Calculated properties

TaNbFe4Pt2 (space group P4/mmm, tetragonal), 1/1 superlattice by DFT (PBEsol) → N(E) within ~0.4 eV of E_F 0.894 states/eV per atom, electron spin polarization in an energy window around E_F -50.25 %, maximum local spin moment 1.622 Bohr magnetons, E_MAE (easy axis > 0) 0.478 meV atom⁻¹, uniaxial magnetocrystalline anisotropy constant K_u (positive for easy axis) 5.775 MJ/m³, orbital moment m_orb of the most strongly magnetic element 0.045 Bohr magnetons